Al3AgNi2 (110) surface in P4/mmm, 8.1-Å-thick slab by HSE06 hybrid DFT -> density of states N(E) averaged over approximately EF ± 0.2 eV 0.345 states/eV per atom
Sn4ZnCo2 (10-11) surface in R-3m, 3.6-Å-thick slab by optPBE-vdW (remark: doubtful) -> density of states N(E) averaged over approximately EF ± 0.2 eV 0.839 states/eV per atom